Computed values

formula & system & method & remark & result \\
\hline
Ru(10$\bar{1}$5) surface reaction Cp + O → cyclo[CCHCHCHCH] + OH (all species adsorbed) & - & optB88-vdW//rev-vdW-DF2 & not checked against measurements & reaction energy (each species adsorbed separately) 0.17 eV \\
amorphous SiO$_2$ after drying, with exposed, strained Si and a free OH coverage of 1.4 per nm² & reaction PH2(tBu) → PH2* + tBu* (opening one of the surface's Si-O bonds; PH2(tBu) = (tert-butyl)phosphine), 1.45 nm² cell & r2SCAN+rVV10 & not checked against measurements; one patch of a glass that a learned potential made; the slab has a lower form & reaction energy (from the separated reactants to the adsorbed products, with the surface annealed) -0.79 eV \\
elementary step RhH(PF$_3$)$_4$* + H* → Rh(PF$_3$)$_4$* + H$_2$* on Al/Rh-terminated RhAl(110) & - & rev-vdW-DF2 & this method puts whole depositions too far uphill & reaction energy (each species adsorbed separately) -0.96 eV \\
the reaction CHCCHCHCC* → CCCHCHCC* + H* on Mo(110) & - & r2SCAN+rVV10//rev-vdW-DF2 & not checked against measurements & reaction energy (each species adsorbed separately) 0.00 eV \\
biaxially strained (−3.0%) clean Si(001)-(2×1) & reaction Sb (adatom) + Si (top layer) → Sb (top layer) + Si (adatom) (an adatom's exchange into the top layer), 2.22 nm² cell & r2SCAN+rVV10 & not checked against measurements & reaction energy -0.12 eV \\
the reaction N2* → 2 N* on Si-terminated TaSi2(10-12) & - & r2SCAN+rVV10//rev-vdW-DF2 & not checked against measurements; the surface itself rearranges & reaction energy (each species adsorbed separately) -2.45 eV \\
BO_ads → B_ads + O_ads on Al$_3$Ti(110), Al-terminated & - & optB88-vdW//rev-vdW-DF2 & not checked against measurements; the surface itself rearranges & reaction energy (each species adsorbed separately) 0.18 eV \\
the reaction TiCpCl3* + H* → TiCpCl2* + HCl* on Si-terminated C54-TiSi2(111) & - & rev-vdW-DF2 & this method puts whole depositions too far uphill & reaction energy (each species adsorbed separately) 0.76 eV \\